First-principles data

- rhombohedral CsO3Cl in R3m, (11-20) in-plane biaxial strain of -0.75%: PBE0@PBE computed band gap 7.83 eV